First-principles data

Calculations on Os(0001) on PdCoO2(01−12) (delafossite structure) with r2SCAN+rVV10 yield a work of separation of 2.45 J/m², a work of adhesion (at most twice the metal's surface energy) of 2.45 J/m², a contact angle of 109 degrees and a spacing of 1.96 Å.
With r2SCAN+rVV10, we obtain for Ag(001) on top of α-MoB-type MoB(112) a work of separation of 2.30 J/m², a work of adhesion (at most twice the metal's surface energy) of 2.30 J/m², a contact angle of 39 degrees and a spacing of 2.00 Å.